- Al(CH3)2Cl adsorbed on Al-terminated γ-TiAl(110) precovered with 3.7 CH3CH(CH3)O per nm², lateral cell area: 1.37 nm²: rev-vdW-DF2 (remark: an adsorbed state may be short-lived; the search may have missed a lower arrangement of the layer) adsorbate Al–C bond length 1.95 Å, adsorbate Al–Cl bond length 2.14 Å